DFT results

Mg_Si in low quartz (silica) (total magnetic moment 1 μB for q = -1 and 0 μB for q = -2) was studied in HSE06, where its generalised configuration coordinate offset ΔQ between the -1 and -2 charge states equals 2.56 amu^½ Å and its max. atomic displacement, -1/-2 equals 0.21 angstrom.
Within r2SCAN with a full core hole, an O atom (neighbours Ga at 1.84 Å (which has 4 O), Ga at 1.95 Å (5 O), In at 2.12 Å (6 O)) in amorphous InGaZnO4 (defect-free, quenched sample 7, rearranged to a lower form, 1 eV broadening, energy scale calibrated to ZnO's measured peak) (remark: such values missed their lab check; a learned potential made the glass) is found to have a X-ray absorption onset E_onset at the O K edge (0.25 Mb criterion) of 532.10 eV, a spectral centroid Ec of the oxygen K-edge absorption in the range 528 to 548 eV of 538.81 eV, an E_peak (O K-edge XAS, peak 1 of 3) of 534.5 eV, an O K-edge XAS peak position (peak 2 of 3) of 537.4 eV and an energy position of peak 3 of 3 in the O K-edge absorption spectrum of 541.6 eV.